Calculated properties

LaTi11O20 (P-1) was studied in r2SCAN+U, where its bulk modulus K equals 153 GPa.

Tl3CrS3 (P2_1/m) was studied in r2SCAN+rVV10, where its bulk modulus K equals 34 GPa.

PtAuAl4 (P4/mmm) was studied in r²SCAN, where its bulk modulus K equals 128 GPa.

Within r²SCAN, CsZn2HP2O8 (Cmce) is found to have a bulk modulus K of 43 GPa.

Ba2Bi2S5 (C2/m) was studied in r2SCAN+rVV10, where its bulk modulus K equals 53 GPa.

ordered Ba2Ge0.5Si0.5 (R-3m) was studied in r²SCAN, where its bulk modulus K equals 22 GPa.

Within r²SCAN, PtRh2Te2 (Ibam) is found to have a bulk modulus K of 145 GPa.

Within r2SCAN+rVV10, C22H16Cd2N6O8 (P-1) is found to have a bulk modulus K of 22 GPa.